| Compound | Space group | System | Theory | Remark | Result | lab value |
|---|---|---|---|---|---|---|
| Mg2Sc3GaO8 | Cm | - | HSE | - | calculated widest band gap in the vicinity of the Fermi level 5.192 eV; calculated HOMO-LUMO gap 5.192 eV | - |
| GeAs2Te4 | R-3m | Bi substituting for As, 25% Bi | HSE | - | calculated widest band gap in the vicinity of the Fermi level 0.531 eV; calculated HOMO-LUMO gap 0.531 eV | - |
| Zn3SeTe2 | Pmm2 | - | r²SCAN | - | calculated widest band gap in the vicinity of the Fermi level 1.425 eV; calculated HOMO-LUMO gap 1.425 eV | - |
| Y6ZnGeN8 | P-42m | neutral Zn-on-Y antisite defect (Zn_{Y}) (site 3 of 3), supercell size: 32 atoms | HSE | - | calculated widest band gap in the vicinity of the Fermi level 0.753 eV; calculated HOMO-LUMO gap 0.000 eV; total magnetic moment per cell 1 μ_B; maximum atom-resolved spin moment 0.232 μ_B | - |
| MgCd2HgS4 | Pm | neutral Mg-on-Cd antisite defect (Mg_{Cd}) (site 1 of 2), supercell size: 32 atoms | HSE | - | calculated widest band gap in the vicinity of the Fermi level 2.181 eV; calculated HOMO-LUMO gap 2.181 eV | - |
| BaCo3NiO8 | R-3m | - | HSE | doubtful | calculated widest band gap in the vicinity of the Fermi level 0.894 eV | - |
| B4PAsSb2 | R3m | neutral As-on-Sb antisite (site 2 of 2), 32-atom cell | HSE | - | calculated widest band gap in the vicinity of the Fermi level 1.234 eV; calculated HOMO-LUMO gap 1.234 eV | - |
| wadsleyite (Mg2SiO4) | - | - | HSE | - | calculated widest band gap in the vicinity of the Fermi level 6.658 eV; calculated HOMO-LUMO gap 6.658 eV | Mg2SiO4 (forsterite, Pnma): band gap 8.8 eV |
| Cd5HgTe6 | P1 | Bi replacing Cd (Bi_{Cd}) (site 4 of 5), 1 out of 10 | r²SCAN | - | calculated widest band gap in the vicinity of the Fermi level 0.658 eV; calculated HOMO-LUMO gap 0.000 eV | - |
| α-CuInSe2 | - | Te replacing In (Te_{In}), 1 out of 8 | HSE | - | calculated widest band gap in the vicinity of the Fermi level 0.279 eV; calculated HOMO-LUMO gap 0.000 eV | undoped CuInSe2 (chalcopyrite, I-42d): band gap 1.02 eV (300 K) |
| Pb7S4Se3 | Cm | neutral Pb vacancy (V_{Pb}) (site 6 of 7), supercell size: 42 atoms | r²SCAN | - | calculated widest band gap in the vicinity of the Fermi level 0.817 eV; calculated HOMO-LUMO gap 0.000 eV | - |
| Ca2LaFeO6 | R-3 | Co replacing Fe (Co_{Fe}), 1 out of 4 | r2SCAN+rVV10 | not the ground state | calculated widest band gap in the vicinity of the Fermi level 0.605 eV; calculated HOMO-LUMO gap 0.343 eV | - |